First-principles data

We ran r2SCAN+rVV10 on struvite-type TlMgPO4·6H2O (remark: has imaginary modes; without LO-TO splitting) and found that its highest optical phonon frequency at Γ is 3508 cm-1.

When BiLaBa2O6 [Pn-3] is calculated with r2SCAN meta-GGA (remark: has imaginary modes; without LO-TO splitting), the highest optical phonon frequency at Γ is 660 cm-1.